Calculated properties

formula, space group, system, method, result
Sn6AsTe3S2, C2/m, "(010) surface, 19.1 Å film", vdW-DF-cx, electronic DOS in a window of about ±0.2 eV centered on the Fermi energy 0.332 states/eV per atom
Rb2HfF6 (rubidium hexafluorohafnate), #164, "Na_{Rb}, substitution level 1/6", GGA-PBEsol, substitution energy 0.69 eV